DFT results

At the r²SCAN level, Ti8Cd (space group I4/mmm) (remark: doubtful: the average over energy may be far from the value at the Fermi level itself, and can even change the other way) shows an electronic density of states near the Fermi level (within about 0.2 eV) of 1.178 states/eV per atom.

According to r²SCAN, CaAuBi (space group P63mc) has an electronic density of states near the Fermi level (within about 0.2 eV) of 0.096 states/eV per atom.

According to HSE06, CdTa2Mo (space group P4/mmm) (remark: doubtful) has an electronic density of states near the Fermi level (within about 0.2 eV) of 0.226 states/eV per atom and an average band velocity magnitude at E_F of 3.852 10⁵ m/s.

At the OFR2 level, MnCo5Ga2 (space group I4/mmm) shows an electronic density of states near the Fermi level (within about 0.2 eV) of 0.573 states/eV per atom, a spin polarisation in the vicinity of the Fermi level of -17.05 % and a maximum site-projected spin moment of 3.038 μB.

At the r²SCAN level, SnAl2C (space group R-3m) (on the lattice of GaAl2C) shows an electronic density of states near the Fermi level (within about 0.2 eV) of 0.193 states/eV per atom and an average band velocity magnitude at E_F of 11.70 10⁵ m/s.

At the HSE06 level, PtTiMoS6 (space group P3m1) (on the lattice of PtSnMoS6) shows an electronic density of states near the Fermi level (within about 0.2 eV) of 0.102 states/eV per atom.

At the rVV10 level, NbHf2Se2Te4 (space group P3m1) shows an electronic density of states near the Fermi level (within about 0.2 eV) of 0.634 states/eV per atom.

According to LAK, Ni2GeSi (space group P21/m) (-1% biaxial strain in the (001) plane) has an electronic density of states near the Fermi level (within about 0.2 eV) of 0.275 states/eV per atom.

According to HSEsol, CaAu4Bi4 (space group I4/m) has an electronic density of states near the Fermi level (within about 0.2 eV) of 0.283 states/eV per atom.

At the r²SCAN level, Nb5Ag2 (space group I4/mmm) shows an electronic density of states near the Fermi level (within about 0.2 eV) of 0.828 states/eV per atom.

According to LDA (VWN), Zr2Pt3Pd3 (space group Pmmm) has an electronic density of states near the Fermi level (within about 0.2 eV) of 0.192 states/eV per atom.

According to TPSS, Ta2Se3 (space group P21/m) (+1% uniaxial strain along [100]) has an electronic density of states near the Fermi level (within about 0.2 eV) of 0.421 states/eV per atom.